At the PW91 level, RuWO₅ (ruthenium tungsten oxide) (I4mm) shows an average DOS within approximately ±0.2 eV of the Fermi level of 0.587 states/eV per atom.
According to rSCAN, LaRe₃Si₂ (lanthanum rhenium silicide) (P6/mmm) (remark: doubtful: the k-mesh, or the interpolation on it, may be too coarse) has an average DOS within approximately ±0.2 eV of the Fermi level of 0.746 states/eV per atom.
At the GGA-PBE level, intermetallic RuNiBi₂ (P3̄m1) (biaxially strained by +0.8% in the (0001) plane) shows an average DOS within approximately ±0.2 eV of the Fermi level of 0.737 states/eV per atom, an E_strain of 1.172 meV per atom and an average in-plane stress (tensile positive) of 1.174 GPa.
According to GGA-PBE, ordered NbAs₀.₅P₀.₅ (Imm2) (+1% strain along [100], no Poisson relaxation) (remark: doubtful) has an average DOS within approximately ±0.2 eV of the Fermi level of 0.184 states/eV per atom.